Computed values

With PBEsol, we obtain for Si: the Si(001) surface with 2 B, 1 P and 2 H added, and 2 Si removed, structure e93d5c an energy from the start of 1.73 eV.